{"formula": "Ca3Cu3Ga6SnSi2", "sg": "C2, no. 5", "xc": "N12", "remark": "doubtful: it includes the strain energy of another functional's geometry", "mixing enthalpy with respect to Imm2 CaCuGa2Si and Imm2 CaCuGa2Sn [meV atom⁻¹]": 8.489}
{"formula": "Ca3Cu3Ga6Sn2Si", "sg": "C2, no. 5", "xc": "PBEsol", "remark": "doubtful: the cell and its end members may not have kept one structure", "mixing enthalpy with respect to Imm2 CaCuGa2Si and Imm2 CaCuGa2Sn [meV atom⁻¹]": 4.533}